First-principles data

With optB88-vdW, we obtain for Sc2AgZn (space group Pmma) (remark: doubtful: it includes the strain energy of another functional's geometry) an energy of formation of -0.39 eV per atom.
With PET-OMat-S (machine-learned potential), we obtain for MnWS$_{2}$Se$_{2}$ (space group #164) (remark: doubtful: it includes the strain energy of another functional's geometry) an energy of formation of -0.45 eV per atom.
With DFT (LDA), we obtain for TiSi$_{3}$TaC$_{5}$ (space group #156) (remark: doubtful: it includes the strain energy of another functional's geometry) an energy of formation of -0.07 eV per atom.
Calculations on TaSi$_{7}$C$_{8}$ (space group #156) with DFT-r2SCAN yield an energy of formation of -0.26 eV per atom.
Calculations on Mn$_{4}$Pd$_{3}$Ni (space group #139) with DFT-HSE06 (remark: doubtful: it includes the strain energy of another functional's geometry) yield an energy of formation of -0.53 eV per atom.
Calculations on YMnNiP$_{2}$ (space group #119) with DFT-PBEsol yield an energy of formation of -1.05 eV per atom.
With MS2, we obtain for Zr6CrAs2 (space group P-62m) (remark: doubtful: it includes the strain energy of another functional's geometry) an energy of formation of -0.62 eV per atom.
Calculations on Hf$_{3}$ZrSb$_{4}$O$_{2}$ (space group #38) with DFT-r2SCAN yield an energy of formation of -1.21 eV per atom.